compound	system	functional	remark	domain wall (DW) width (shear type, Frenkel-Kontorova estimate) [nm]
bilayer WS2 (0° twist, sliding from AbA BcB to AbA CaC)	under a vertical pressure of 0.5 GPa, sites lettered from the bottom, anions in capitals	r²SCAN+rVV10	this method missed its lab check	4.13
antiparallel bilayer SnSe2 sliding from AbC AcB to AbC BaC stacking	sites lettered from the bottom, anions in capitals	LDA	the same calculation in r2SCAN+rVV10 missed its lab check	2.69
a bilayer of α-In2Se3 (fourfold side up) on α-In2Se3 (fourfold side down) sliding from AbBcA BaCcB to AbBcA CbAaC stacking	at +4% biaxial strain, sites lettered from the bottom, anions in capitals	r²SCAN+rVV10	this method missed its lab check	2.82